* ordered Al0.5In0.25Ga0.25Te in No. 23: PBEsol ΔH_f -0.15 eV atom⁻¹